Simulation summary

According to HISS, an O vacancy near the interface of amorphous HfO2 on amorphous InGa3Zn2O8 (0.1 Å into the amorphous HfO2 from interface 2) (remark: one site in one model; shallow levels aren't counted; the defect moves or rebonds away from this site; a lower structure may be missing) has an only stable charge state within the gap of amorphous InGa3Zn2O8 of 2 e.

According to r²SCAN, interstitial H in amorphous InGaZnO4 (cooled at 3 K/ps) (168-atom sample no. 6) (remark: a learned potential made the glass; not checked against measurements) has a mean energy over all O sites relative to the most stable form found, charge +1 of 1.03 eV and a σ_E over all O sites, q = +1 of 0.43 eV.

At the r²SCAN + spin-orbit coupling + Boltzmann transport with a constant mean free path level, tetragonal InPd2Lu2 in P4/mbm (at the r2SCAN equilibrium geometry) (remark: not checked against measurements) shows a transverse Lorentz-force magnetoresistance Δρ/ρ (mean over three axes, B × MFP = 100 T nm) of 4.4 %, a transverse Lorentz-force magnetoresistance Δρ/ρ (mean over three axes, B × MFP = 1000 T nm) of 74 %, an orbital LMR at B × MFP = 100 T nm (mean of three axes) of 0.79 % and an orbital LMR at B × MFP = 1000 T nm (mean of three axes) of 9.5 %.

According to optB88-vdW//rev-vdW-DF2, cod/Pt(111) (1.29 nm² cell, cod: 1,5-cyclooctadiene) (remark: not checked against measurements; a forced packing, past saturation) has an average adsorption energy per adsorbate at a coverage of 3.9 nm⁻² (negative if bound) of -1.28 eV and an average adsorption energy per adsorbate at a coverage of 4.7 nm⁻² (negative if bound) of 0.31 eV.

At the r²SCAN level, a Zn atom (bonded to 4 O at 1.90 to 2.11 Å) in amorphous InGaZnO_x (In/Ga/Zn molar ratio 1/1/2) (undefected host, quenched structure no. 1) (remark: such values missed their lab check; a learned potential made the glass) shows a ⁶⁷Zn C_Q of -23.9 MHz and an asymmetry η_Q of the quadrupole coupling tensor of 0.66.

At the optB88-vdW//r²SCAN+rVV10 level, the reaction Ru(tmm)(CO)3 → Ru(tmm)(CO)2* + CO (Ru(tmm)(CO)3 = tricarbonyl(trimethylenemethane)ruthenium) at a full inhibitor layer of trimethoxy(propyl)silane (bound by Si(nPr)(OMe)3 + H* → SiC5H13O2* + CH4O; 1.6 per nm²), less one molecule per cell, on amorphous Ta2O5 surface bearing 4.7 OH groups per nm² (supercell area of 1.27 nm²) (remark: not checked against measurements; an unconfirmed saddle; one patch of a glass that a learned potential made; the slab has a lower form) shows a saddle-point energy relative to the isolated reactants of 0.71 eV, a transition-state energy relative to the adsorbed state of 1.52 eV and an inhibitor-induced shift in transition-state energy (inhibited minus uninhibited surface, each at its best site) of 0.16 eV.

At the r²SCAN level, a substitutional Au dopant in fcc Ir in Fm-3m (remark: the same calculation in PBEsol missed its lab check) shows a relaxation volume of 2.9 Å^3, a strain derivative of the formation energy under tensile biaxial strain in the (111) plane of -102 meV/% and a strain derivative of the defect formation energy under uniaxial tension along [100] of -30 meV/%.

At the r²SCAN level, Ti-site P at the (131) twin boundary in the C54 phase of TiSi2 (one solute atom per 0.73 nm², Miller indices for the setting with short a, intermediate b and long c) (remark: not checked against measurements) shows a Rice-Wang change in cleavage work per impurity atom (negative when embrittling), impurity left in place on cleavage of -1.65 eV, a ΔW_sep (solute at its as-cleaved surface site) of -0.36 J m⁻² and an E_seg^FS (substitutional in bulk TiSi2 → as-cleaved surface site, negative = bound) of -2.80 eV.